LaTlSeTe [P-6m2] | DFT-PBEsol | ΔE<sub>f</sub>: -1.22 eV per atom
Au<sub>3</sub>PO<sub>4</sub> [P-43m, cubic] | DFT-r2SCAN (remark: doubtful: two programs disagree under PBEsol) | ΔE<sub>f</sub>: -0.67 eV per atom
RbAlAsH [P6<sub>3</sub>mc, hexagonal] | DFT-r2SCAN | ΔE<sub>f</sub>: -0.59 eV per atom
Sc<sub>2</sub>Ni<sub>8</sub>ZnAu [P-4m2, tetragonal] | N12 | ΔE<sub>f</sub>: -0.41 eV per atom